Calculations on an In atom (with a share of the trapped electrons; neighbours O at 2.05, 2.22, 2.31, 2.32 and 2.47 Å; nearest metal In at 2.84 Å; 2.14 Å from the defect) at an O vacancy (charge 0; the missing O was bonded to 3 In and 1 Zn; nearest metals In at 1.3 Å, In at 2.1 Å, Zn at 2.2 Å, In at 2.9 Å and Ga at 3.0 Å) in amorphous InGaZnO4 with LAK on r2SCAN geometries (remark: such values missed their lab check, which had only other elements; a learned potential made the glass) yield an indium-115 quadrupolar coupling C_Q of -355 MHz and an EFG tensor asymmetry of 0.42.